First-principles data

compound	space group	method	result
IrSi	Pm-3m	PET-OMAD-S (machine-learned potential)	total energy with respect to the Pnma structure 362.9 meV per atom
RuCuAl2	P4/mmm	PBEsol	elastic Debye temperature θD 509.1 K